Crystal; System; Method; Remark; Result
Se vacancy with added F close to the interface between amorphous Al2O3 and the underlying monolayer WSe2; z = 1.6 Å into the WSe2 monolayer, with z = 0 at interface 1; HSE06+D3(BJ); "one site in one model; a metastable level; this method missed its lab check"; transition level above valence band of monolayer WSe2 (+1/0) 0.80 eV
O vacancy complexed with NH near the amorphous HfO2/monolayer WSe2 interface; z = 2.0 Å into amorphous HfO2, with z = 0 at interface 1; r2SCAN+rVV10; "one site in one model; one charge is only metastable; the glass itself may hold the carrier; the passivant doesn't stay bonded at the defect; the same calculation in HSE06 missed its lab check"; transition level above valence band of monolayer WSe2 (0/-2) 1.83 eV